Task: estimate the GGA-PBEsol result for a neutral vacant Hf site (site 1 of 2) in trigonal Hf$_3$Ta$_2$NbC$_6$ (P-3m1, No. 164) (36-atom cell).
Answer: density of states within about 0.4 eV of the Fermi level 0.249 states/eV per atom

Q: What does optB88-vdW give for A15 Nb3Al (Pm-3n)?
A: The density of states within about 0.4 eV of the Fermi level is 1.297 states/eV per atom.

Task: estimate the GGA-PBEsol result for a neutral vacant N site (site 2 of 2) in rhombohedral Zr$_3$N$_2$ (R3m, No. 160) (35-atom cell).
Answer: density of states within about 0.4 eV of the Fermi level 0.608 states/eV per atom

Q: What does r²SCAN+rVV10 give for neutral O at an interstitial site in tetragonal VPt$_6$Pd (P4/mmm, No. 123) (32-atom cell)?
A: The density of states within about 0.4 eV of the Fermi level is 0.987 states/eV per atom.

Task: estimate the r²SCAN result for neutral He at an interstitial site in tetragonal MgY$_2$Rh (P4/mmm, No. 123) (32-atom cell).
Answer: density of states within about 0.4 eV of the Fermi level 0.680 states/eV per atom

Task: estimate the GGA-PBEsol result for Zr substituting for Ta in TaNbNi2Al4 (Cm) (1 in 4).
Answer: density of states within about 0.4 eV of the Fermi level 0.654 states/eV per atom

Q: What does GGA-PBEsol give for a neutral Mn-on-Fe antisite in Ti3MnFe2 (P4/mmm) (24-atom cell)?
A: The density of states within about 0.4 eV of the Fermi level is 0.713 states/eV per atom, the spin polarisation near the Fermi level is -22.32 %, the net spin moment of the cell is 2.372 μB and the largest spin moment on one atom is 0.668 μB.

Task: estimate the r²SCAN+D3(BJ) result for orthorhombic ordered Hf$_{0.75}$Ti$_{0.25}$Bi (Pmmn, No. 59).
Answer: density of states within about 0.4 eV of the Fermi level 0.724 states/eV per atom

Q: What does OFR2 give for AgSi2Bi3 (Cc)?
A: The density of states within about 0.4 eV of the Fermi level is 0.202 states/eV per atom.

Task: estimate the LDA result for a neutral native Ge interstitial in monoclinic ordered Sn$_{0.375}$Ge$_{0.5625}$Si$_{0.0625}$ (Cm, No. 8) (32-atom cell).
Answer: density of states within about 0.4 eV of the Fermi level 0.271 states/eV per atom

Q: What does r²SCAN give for hexagonal TiSe (titanium monoselenide) (P-6m2, No. 187)?
A: The density of states within about 0.4 eV of the Fermi level is 0.322 states/eV per atom.

Q: What does r²SCAN give for tetragonal La$_2$Pd$_5$Zn$_2$ (P4/mmm, No. 123)?
A: The density of states within about 0.4 eV of the Fermi level is 0.427 states/eV per atom.